Simulation summary

When MnPdF₆ in Fm3̄m is calculated with r2SCAN+U, the mass density is 3.77 g cm⁻³ and the formation energy with respect to competing phases is 36 meV/atom. We ran r2SCAN+U on Rb₂CoCl₆ in Fm3̄m and found that its mass density is 3.12 g cm⁻³, its formation energy with respect to competing phases is 106 meV/atom and its Fermi-level density of states is 0.70 per eV per atom. When Cs₂MnI₆ in Fm3̄m is calculated with PBE, the mass density is 4.47 g cm⁻³, the formation energy with respect to competing phases is 9 meV/atom and the cohesive energy is 2.35 eV/atom. We ran r2SCAN on Cs₅BiO₅ in Cm and found that its mass density is 5.56 g cm⁻³, its formation energy with respect to competing phases is 36 meV/atom and its cohesive energy is 3.13 eV/atom. We ran r2SCAN on cubic perovskite EuNbO₃ and found that its mass density is 7.42 g cm⁻³, its formation energy with respect to competing phases is 35 meV/atom, its cohesive energy is 6.47 eV/atom and its Fermi-level density of states is 0.28 per eV per atom. When Ce₂Be₁₀C₇ in I4/mmm is calculated with PBE, the mass density is 4.70 g cm⁻³, the formation energy with respect to competing phases is 36 meV/atom, the cohesive energy is 5.52 eV/atom and the Fermi-level density of states is 0.21 per eV per atom. We ran r2SCAN on BaPd₂As₂ in P4/mmm and found that its mass density is 7.45 g cm⁻³, its cohesive energy is 4.05 eV/atom and its Fermi-level density of states is 0.25 per eV per atom. We ran r2SCAN on potassium osmate (K₂OsO₄) in P6̄2m and found that its mass density is 4.96 g cm⁻³ and its cohesive energy is 4.59 eV/atom. We ran r2SCAN on Yb5Pb3 in P63/mcm and found that its mass density is 9.89 g cm⁻³, its formation energy with respect to competing phases is -1 meV/atom, its cohesive energy is 2.97 eV/atom and its Fermi-level density of states is 2.31 per eV per atom. We ran r2SCAN on BePt(CN)₂ in P4₂/mmc and found that its mass density is 6.34 g cm⁻³, its formation energy with respect to competing phases is 270 meV/atom, its cohesive energy is 5.84 eV/atom and its Fermi-level density of states is 0.04 per eV per atom. When BaAlBO₄ in Pna2₁ is calculated with r2SCAN, the mass density is 4.50 g cm⁻³, the formation energy with respect to competing phases is 32 meV/atom and the cohesive energy is 6.39 eV/atom. Experiment gives NbBr4 (orthorhombic) a density of 4.86 g/cm³ (X-ray density). We ran PBE on niobium tetrabromide (NbBr₄) in C2/m and found that its mass density is 3.72 g cm⁻³, its formation energy with respect to competing phases is -10 meV/atom and its cohesive energy is 3.42 eV/atom. When NiMnSe₂ in R3̄m is calculated with r2SCAN, the mass density is 6.29 g cm⁻³, the formation energy with respect to competing phases is 44 meV/atom, the cohesive energy is 3.83 eV/atom and the Fermi-level density of states is 0.03 per eV per atom. We ran r2SCAN on LiV3O6(TeO3)2 in P-1 and found that its mass density is 4.39 g cm⁻³, its formation energy with respect to competing phases is -3 meV/atom and its cohesive energy is 5.04 eV/atom. When CaC2 (C2/c) is measured, the density is 2.17 g/cm³ (II, X-ray density). When monoclinic calcium carbide-II is calculated with r2SCAN, the mass density is 2.21 g cm⁻³, the formation energy with respect to competing phases is 90 meV/atom and the cohesive energy is 5.91 eV/atom. We ran r2SCAN+rVV10 on Ti₂ClF₅ in C2/m and found that its mass density is 3.01 g cm⁻³, its formation energy with respect to competing phases is 64 meV/atom and its cohesive energy is 5.28 eV/atom.